Simulation summary

Task: estimate the HSE06 ΔSCF result for a Si atom (bonded to 4 O at 1.58 to 1.63 Å; 3.0 Å from the defect's centre; 2.9 Å into the amorphous SiO2 from the interface) at an O vacancy with added F (charge +1; 5.7 Å into the amorphous SiO2 from the interface) in a stack of all-amorphous SiO$_2$-on-InGaZnO$_4$ stack (remark: atoms' shifts narrowly missed their lab check; one small model of the interface; the frozen core made Si's shifts 12% too large in test molecules).
Answer: E$_B$ − ⟨E$_B$⟩ for Si 2p (average taken inside the amorphous SiO$_2$ without the defect) -0.03 eV